First-principles data

r²SCAN+rVV10 predicts that CSi2 (P-3m1) has an electronic DOS in a window of about ±0.2 eV centered on the Fermi energy of 0.192 states/eV per atom.
DFT (PBEsol) gives MnFeNi2 (C2/m) (+2% uniaxial strain along [100]) (remark: not the ground state) an electronic DOS in a window of about ±0.2 eV centered on the Fermi energy of 1.515 states/eV per atom, a mean carrier speed at the Fermi energy of 2.207 10⁵ m/s, a spin polarisation near the Fermi level of 5.69 % and a maximum atom-resolved spin moment of 2.170 Bohr magnetons.
LAK gives NiSb (Fm-3m) an electronic DOS in a window of about ±0.2 eV centered on the Fermi energy of 0.630 states/eV per atom and a mean carrier speed at the Fermi energy of 9.095 10⁵ m/s.
DFT (PBEsol) gives PtNiSi2 (Pmn21) (uniaxial strain ∥ [100]: +2.4%) an electronic DOS in a window of about ±0.2 eV centered on the Fermi energy of 0.258 states/eV per atom, an elastic strain energy of 3.482 meV atom⁻¹ and a longitudinal stress in uniaxial tension (+) or compression (−) of 3.613 GPa.
DFT (PBE) predicts that Hf3Ge2 (P63/mmc) has an electronic DOS in a window of about ±0.2 eV centered on the Fermi energy of 0.701 states/eV per atom.
DFT-LDA gives ZrVC2 (R-3m) an electronic DOS in a window of about ±0.2 eV centered on the Fermi energy of 0.423 states/eV per atom and a mean carrier speed at the Fermi energy of 4.161 10⁵ m/s.
DFT (PBE) gives MoP2 (C2/m) (+3% biaxial (001) strain at constant perpendicular cell length) an electronic DOS in a window of about ±0.2 eV centered on the Fermi energy of 0.320 states/eV per atom, an elastic strain energy of 30.90 meV atom⁻¹ and a half-trace of the in-plane stress tensor (compression negative) of 10.39 GPa.
DFT (PBEsol) gives cubic Nb3Sn (at p = 6 GPa) an electronic DOS in a window of about ±0.2 eV centered on the Fermi energy of 1.408 states/eV per atom.
PW91 gives MnFe3 (Pmm2) (-0.8% biaxial strain in the (010) plane) an electronic DOS in a window of about ±0.2 eV centered on the Fermi energy of 1.106 states/eV per atom, a mean carrier speed at the Fermi energy of 3.120 10⁵ m/s, an elastic strain energy of 3.631 meV atom⁻¹ and a half-trace of the in-plane stress tensor (compression negative) of -6.060 GPa.
optB86b-vdW gives GeVCSn (Pmm2) (in the unit cell of GeSiCSn) an electronic DOS in a window of about ±0.2 eV centered on the Fermi energy of 0.612 states/eV per atom and a mean carrier speed at the Fermi energy of 3.838 10⁵ m/s.
DFT (PBEsol) gives NbZrO4 (P4/mmm) (uniaxial strain ∥ [110]: +1.2%) an electronic DOS in a window of about ±0.2 eV centered on the Fermi energy of 0.718 states/eV per atom, an elastic strain energy of 1.936 meV atom⁻¹ and a longitudinal stress in uniaxial tension (+) or compression (−) of 5.040 GPa.
AM05+SOC gives PbSiBi2 (P3m1) (remark: doubtful) an electronic DOS in a window of about ±0.2 eV centered on the Fermi energy of 0.315 states/eV per atom.